First-principles data

Within DFT-r2SCAN, the (11-20) facet of NiAs-type aluminum monophosphide (7.2 Å thick film) is found to have an ionisation energy of 5.97 eV.
Within DFT-PBEsol, the point defect Cd(Ag) in Zr2AuAg intermetallic (space group I4/mmm) (site fraction 1/8) is found to have an energy of substitution of -0.08 eV.
Within DFT-PBEsol, BaCuSn (space group P63/mmc) is found to have a density of states within about 0.4 eV of the Fermi energy of 0.727 states/eV per atom.
Rb8Na4Bi3As (space group Imm2) was studied in MACE-MPA-0 (machine-learned potential), where its heat of formation equals -0.36 eV atom⁻¹.
Within PET-OMAD-S (machine-learned potential), HfNb2B4 (space group Immm) is found to have a heat of formation of -0.93 eV atom⁻¹.
Ru2Co5Cu5 intermetallic (space group P3m1) was studied in r²SCAN+rVV10, where its density of states within about 0.4 eV of the Fermi energy equals 0.689 states/eV per atom, its spin polarization near E_F equals -20.04 % and its largest atomic spin magnetic moment equals 1.926 μ_B.
Within PET-MAD-S 1.6 (machine-learned potential), Nb4Ru8Li3In intermetallic (space group Pm-3m) is found to have a v_t (polycrystal) of 3.146 km s⁻¹ and a Debye temperature (elastic) of 426.9 K.
Within DFT-HSE06, the (100) surface of Pd6CuZn2 (space group Fmmm) (4.0 Å film) is found to have an electron work function of 4.89 eV.
The (110) facet of SrY2Te4 (strontium yttrium telluride) (space group Cmcm) (8.3 Å thick film) was studied in DFT-r2SCAN, where its theoretical direct gap E_g,dir equals 2.121 eV.
Ga3AlP2As2 (space group Fmm2) was studied in DFT-r2SCAN, where its lattice parameter along the a axis equals 7.865 Å, its b equals 7.867 Å and its unit-cell parameter c equals 11.13 Å.
Within DFT-HSE06, the (11-20) facet of Fe3Co5 intermetallic (space group P3m1) (3.7 Å thick film) is found to have an electron work function of 3.93 eV.
SrAgAuSiTe3Se (space group P1) was studied in DFT (LDA), where its theoretical energy band gap equals 0.33 eV.
Within r²SCAN+SOC, Pb substituting for Y in YScCu2O2Se2 (space group P4mm) (1 in 4) is found to have an energy of substitution of 6.18 eV.
Cd substituting for Au in YAuAl (space group Pnma) (1 in 8) was studied in DFT-r2SCAN, where its density of states within about 0.4 eV of the Fermi energy equals 0.462 states/eV per atom.
Within DFT-HSE06, the point defect Ge(Al) in AgCuAl2S4 (silver copper aluminum sulfide) (space group I-42m) (site fraction 1/8) (remark: doubtful) is found to have a theoretical width of the largest electronic gap close to E_F of 0.463 eV, a net spin magnetisation per cell of 0.500 μ_B and a largest atomic spin magnetic moment of 0.096 μ_B.
The (100) facet of In2AlPSb2 (space group I-4m2) (4.4 Å thick film) was studied in DFT-HSE06, where its CBM depth below vacuum equals 3.72 eV.
MgZrPdIn intermetallic (space group F-43m) was studied in DFT (LDA), where its theoretical energy band gap equals 0.00 eV.
When Fe2TiO5 (Cmcm) is measured, the band gap is 2.2 eV (n-type). Within DFT-r2SCAN, a vanadium atom occupying a Ti lattice site in iron(III) titanate (space group C2/c) (site fraction 1/4) is found to have a theoretical width of the largest electronic gap close to E_F of 0.598 eV and a theoretical HOMO-LUMO energy gap ΔE_HL of 0.598 eV.
Within DFT-PBEsol, O substituting for F in LiF (space group I4/mmm) (under -1.6% of biaxial strain in the (001) plane, 6.25% O) is found to have a lattice parameter along the a axis of 2.785 Å, a unit-cell parameter c of 4.082 Å, a mean distance between the dopant and its 6 nearest neighbours of 2.025 Å and a relative change in volume per atom of 0.827 %.
Rh4CuNi3Al4 intermetallic (space group Amm2) was studied in N12 (remark: doubtful: it relaxed to a cell whose proportions differ from the given one's by over 8%), where its heat of formation equals -0.24 eV atom⁻¹.
Within DFT-PBEsol, Cl substituting for S (site 3 of 3) in a sheet of In2S3 (1 in 12) (remark: doubtful) is found to have a net spin magnetisation per cell of 0.316 μ_B and a largest atomic spin magnetic moment of 0.045 μ_B.
Within vdW-DF2, the (001) facet of ZrMoGe (zirconium molybdenum germanide) (space group Pnma) (12.4 Å thick film) is found to have a density of states within about 0.2 eV of the Fermi energy of 0.609 states/eV per atom.
The (001) facet of SiGe (space group P4_122) (H-terminated 6.9 Å slab) was studied in optB86b-vdW, where its theoretical direct gap E_g,dir equals 1.891 eV.
Within DFT-r2SCAN, the neutral point defect Vac(Pd) in Hf2MoPd intermetallic (space group Fm-3m) (32-atom cell, chemical potentials of the pure elements) is found to have a defect formation enthalpy ΔH_f of 3.32 eV.
Within rMS-RPBEl, cubic perovskite potassium trifluorocuprate(II) is found to have a density of states within about 0.4 eV of the Fermi energy of 0.338 states/eV per atom.
The point defect In(Al) (next to 3 Al, 1 Hf and 12 Mn) in HfMn8Al3 intermetallic (space group P3m1) (site fraction 1/9) was studied in DFT-PBEsol, where its density of states within about 0.4 eV of the Fermi energy equals 1.049 states/eV per atom, its spin polarization near E_F equals 2.28 %, its net spin magnetisation per cell equals 1.696 μ_B and its largest atomic spin magnetic moment equals 0.820 μ_B.
Within DFT-r2SCAN, the point defect Ga(Co) in CoPdGe4 (cobalt palladium germanide) (space group R-3m) (site fraction 1/4) is found to have a density of states within about 0.4 eV of the Fermi energy of 0.368 states/eV per atom.
The (010) surface of CaMg3Zn (space group P21/m) (6.4 Å film) was studied in DFT-HSE06 (remark: doubtful: it includes the strain energy of another functional's geometry), where its E_surf equals 0.72 J/m2.
The point defect C(N) (site 1 of 6) in Sc4InAlN6 (scandium indium aluminum nitride) (space group Pmm2) (site fraction 1/24) was studied in SevenNet-0 (machine-learned potential), where its energy of substitution equals 2.56 eV.
Ga2AlB2As5 (space group R3m) was studied in DFT-PBEsol, where its lowest q = 0 optical phonon frequency ν_opt (minus sign if imaginary) equals 47.44 1/cm.
Within DFT (LDA), MgHgSe2 (magnesium mercury selenide) (space group I-42d) is found to have a theoretical width of the largest electronic gap close to E_F of 0.609 eV and a theoretical HOMO-LUMO energy gap ΔE_HL of 0.609 eV.
Within r²SCAN+rVV10, the (001) facet of NbMn4P2 (niobium manganese phosphide) (space group P4_2/mnm) (3.6 Å thick film) is found to have an electron work function of 4.53 eV.